DFT results

Sn2SSe(100) surface (space group Pmn21, #31), 8.2 Å film by LDA => surface energy per unit area 0.5 J/m2
MgTiO3 (magnesium titanate), sheet by r²SCAN => valence band maximum below the vacuum level 5.4 eV
HfZrO4 (HZO) (space group P21/m, #11), neutral missing O atom (site 1 of 4), 24-atom cell by GGA-PBEsol => average displacement of first-nearest-neighbor atoms away from the defect site -0.061 Å, largest displacement magnitude among host-lattice atoms 0.148 Å
SnSi5 (space group P3m1), As substituting for Si (site 2 of 5), 1 in 20 by GGA-PBE => unit-cell edge length a 4.023 Å, unit-cell edge length c 9.813 Å, mean dopant-site bond length (CN = 4) 2.570 Å, relative change in volume per atom 0.740 %
Cr (chromium) (space group Im-3m, #229), (001) slab, 9.8 Å film by MEAM (force field) => surface energy per unit area 2.4 J/m2 [observed: Cr (Im-3m): mean surface energy 2.3 J/m² (at the melting point)]
MoRuP (space group P-62m) by PET-OMat-S (machine-learned potential) => formation energy per atom -0.5 eV atom⁻¹
BAs (boron arsenide) (space group I-4m2, #119), neutral B antisite on the As site, under -0.8% of biaxial strain in the (001) plane, 32-atom cell, B-rich by MACE-MPA-0 (machine-learned potential) => defect formation enthalpy ΔHf 1.5 eV
PbSnF4 (lead tin fluoride) (space group C2221, #20), Sn-site Al, 1 in 4 by LDA (remark: doubtful: it includes the strain energy of another functional's geometry) => energy of substitution -2.3 eV